scalar-relativistic LDA gives an isolated pair of neutral In and Te atoms (lowest electronic state found, relative to the separate atoms) (remark: not checked against measurements) an interaction energy (2.4 Å apart) of -3.278 eV. HSE06-D3(BJ)//r²SCAN+rVV10 with a ωB97M-V cluster correction gives the etch step (*O)TiF3 + HF(g) + H2O(g) → *OH + H2O(g) + TiF4(g) (HF breaking the last Ti-O back bond, with H2O as the proton's relay; once the site has reacted with 2 HF; Ti in place of the reacting Si atom; the site also has a dative bond to *OH) on (101)-oriented α-cristobalite SiO₂ with 4.9 single surface silanol groups per square nanometer (1.63 nm² cell) (remark: r2SCAN+rVV10 missed its lab check on barriers; a higher saddle may lie on the way; the saddle covers only a later part of the step; the saddle covers only part of the step) a reverse barrier (from the adsorbed products) of 0.71 eV.